Computed values

## V<sub>2</sub>AgS<sub>4</sub> (P3m1)
HSE06 results
maximum absolute local magnetic moment on V (atomic-sphere integration): 1.18 μ_B

## MgPt2O6 (P-31m)
HSE06 results
maximum absolute local magnetic moment on O (atomic-sphere integration): 0.24 μ_B
maximum absolute local magnetic moment on Pt (atomic-sphere integration): 0.22 μ_B

## UCeCl<sub>6</sub> (P-6)
HSE06 results
maximum absolute local magnetic moment on U (atomic-sphere integration): 2.77 μ_B
maximum absolute local magnetic moment on Ce (atomic-sphere integration): 0.98 μ_B

## AlCrSbO6 (P42nm)
HSE06 results
maximum absolute local magnetic moment on Cr (atomic-sphere integration): 1.73 μ_B

## Re<sub>2</sub>Sr<sub>2</sub>BaO<sub>9</sub> (R-3m)
HSE06 results
maximum absolute local magnetic moment on Re (atomic-sphere integration): 0.37 μ_B

## U<sub>3</sub>TlO<sub>9</sub> (Cmmm)
HSE06 results
maximum absolute local magnetic moment on U (atomic-sphere integration): 0.88 μ_B

## WAlO<sub>4</sub> (P2<sub>1</sub>/c)
HSE06 results
maximum absolute local magnetic moment on W (atomic-sphere integration): 0.46 μ_B

## RbCrF4 (C2/c)
HSE06 results
maximum absolute local magnetic moment on Cr (atomic-sphere integration): 2.40 μ_B

## Ni<sub>2</sub>Tl<sub>2</sub>O<sub>5</sub> (P4/mmm)
HSE06 results
maximum absolute local magnetic moment on Ni (atomic-sphere integration): 1.35 μ_B
maximum absolute local magnetic moment on O (atomic-sphere integration): 0.23 μ_B

## GaPdAg<sub>2</sub>F<sub>6</sub> (P-1)
HSE06 results
maximum absolute local magnetic moment on Pd (atomic-sphere integration): 0.81 μ_B

## V<sub>11</sub>NiSr<sub>2</sub>O<sub>22</sub> (Pm)
HSE06 results
maximum absolute local magnetic moment on Ni (atomic-sphere integration): 1.64 μ_B
maximum absolute local magnetic moment on V (atomic-sphere integration): 1.45 μ_B

## CrGa<sub>2</sub>SbO<sub>8</sub> (Cmmm)
HSE06 results
maximum absolute local magnetic moment on Cr (atomic-sphere integration): 1.08 μ_B
maximum absolute local magnetic moment on O (atomic-sphere integration): 0.12 μ_B

## CoPdTeO6 (P-31c)
HSE06 results
maximum absolute local magnetic moment on Co (atomic-sphere integration): 2.67 μ_B

## FeSiO3 (Pbca)
HSE06 results
maximum absolute local magnetic moment on Fe (atomic-sphere integration): 3.49 μ_B

## BaNiCr2O8 (R-3)
HSE06 results
maximum absolute local magnetic moment on Ni (atomic-sphere integration): 1.71 μ_B

## V<sub>3</sub>OF<sub>11</sub> (P1)
HSE06 results
maximum absolute local magnetic moment on V (atomic-sphere integration): 0.75 μ_B